DFT results

r²SCAN+rVV10//rev-vdW-DF2 gives SiN(CH3)2(ads) + H(ads) → HN(CH3)2(ads) + Si(ads) on Ni/Si-terminated NiSi(111) (remark: not checked against measurements) a reaction energy (each species adsorbed separately) of 0.05 eV.